Formula  Symmetry  Theory  Remark  Harmonic average of the effective mass of holes over crystal directions [m_0]
CAsF5N2OSe2  P21/c  HISS  doubtful  7.510